First-principles data

* the gas-phase reaction CH3CH2SH + Si(O)(OSiH3)3 → CH2CH2SH + Si(OH)(OSiH3)3, second reactant: a molecular model of a non-bridging oxygen, which is an Si-O radical; surface modeled: silica: ωB97X-D3(BJ) new O–H bond length in the second product 0.96 angstrom, Mayer bond index for the O-H bond formed in the second product 0.93, O Hirshfeld charge (reaction site, product 2) -0.31 e
* Ca adatom on freestanding h-BN monolayer with a one-ring, six-atom pore, 6 rim atoms each bonded to one H: r²SCAN+rVV10 (remark: not checked against measurements) energy barrier for passing through the monolayer from the landing site 1.43 eV
* the Σ21 (541)[-111] symmetric tilt grain boundary in bcc W: PBEsol (remark: not checked against measurements) W_sep (work of separation) 5.11 J/m²
* bcc Mo(110) / 28.3 O atoms per nm² / bcc W(110) junction, listed from the bottom up, strained by up to 0.3%, close-packed rows parallel: PBEsol + Landauer transport (remark: the same calculation in r2SCAN missed its lab check on sharp joins of pure metals; an idealized interface; its magnetic state is unsure) spin-up resistance-area product 37.0 fΩ m², spin-down specific resistance 24.2 fΩ m²
* elementary step AlHCl* → AlCl* + H* at the Al/Sc-terminated (111) surface of Al₃Sc: harmonic transition-state theory on RPBE//rev-vdW-DF2 log10 of the forward rate constant in s⁻¹ at 200 °C 9.8, log10 of the forward rate constant in s⁻¹ at 300 °C 10.4, log10 of the forward rate constant in s⁻¹ at 400 °C 10.9, log₁₀(k_−1/s⁻¹), reverse step, per site with θ = 1 for each reacting adsorbate, T = 300 °C 8.4
* tetragonal MgF₂, interstitial B (Bᵢ): DD-RSH-CAM (remark: a lower state may be missing; this method missed its lab check) maximum stable charge state 3 e, lowest stable charge state -3 e
* Mo substituting for one Ta atom at a depth of 4.0 Å in Al-terminated Al₃Ta(110): r²SCAN+rVV10 on rescaled rev-vdW-DF2 geometries (remark: the same calculation in rev-vdW-DF2 missed its lab check on pure metals) substitution energy of Mo for Ta relative to bulk Mo and bulk Ta 0.00 eV
* an isolated pair of neutral Cr and Kr atoms, lowest electronic state found, spin-unrestricted: scalar-relativistic Hartree-Fock (remark: unlike r2SCAN's) number of excess majority-spin electrons at a distance of 0.35 Å 2, number of excess majority-spin electrons at a distance of 1 Å 4, number of excess majority-spin electrons at a distance of 1.6 Å 6
* SiGe:In (F-43m, [In] = 1.5×10²¹ cm⁻³, 6.25% of the Ge sublattice), ordered alloy, periodic array of neutral dopants, at the undoped r2SCAN lattice, no spin-orbit coupling: LAK on r²SCAN geometries (remark: not checked against measurements) Bloch spectral weight of the unfolded band at the Fermi level EF 68 %, In character of the band at the Fermi surface 11 %, host band weight on the substitution site before doping (at the Fermi surface) 3.6 %
* Cs5Cd2Tl11 [Amm2], r2SCAN structure, axes a < c < b: LAK vF (Fermi-surface average) 6.23 ×10⁵ m/s
* gas-phase dissociation Ni(CNMe) → Ni + CNMe, CNMe: methyl isocyanide: CCSD(T)//ωB97X-D3(BJ) (remark: not checked against measurements; some of this molecule's thresholds have a large triples correction) dissociation energy at 0 K 2.00 eV
* gas-phase reaction InCl2(OCH2CF3) → InCl2 + OCH2CF3: CCSD(T)//PBE0-D3(BJ) (remark: not checked against measurements) DH_298 (bond dissociation enthalpy) 312.8 kJ/mol